Crystal  System  Functional  Remark  Adsorption energy E_ads of the reactant (negative = exothermic) [eV]  Reaction energy from separated reactants to separated products [eV]  E_rxn at the preferred site among those considered (non-interacting reactants to non-interacting products) [eV]  Reaction energy ΔE from non-interacting reactants to adsorbed products, desorption not included [eV]  Volatile by-product desorption energy [eV]
α-cristobalite SiO2(101) surface with 4.9 single silanol groups/nm²  reaction O-Ti(OtBu)3* + H2O → O-Ti(OH)(OtBu)2* + tBuOH (co-reactant's ligand exchange; following O-H* + Ti(OtBu)4 → O-Ti(OtBu)3* + tBuOH; the grafted Ti is bonded to one O of the surface), 1.63 nm² cell  r2SCAN+rVV10  not checked against measurements  -0.77  0.25  0.19  -0.44  0.68